DFT results

TaMo8 [I4/mmm, No. 139] was studied in HSE12, where its volume equals 15.6 Å³/atom.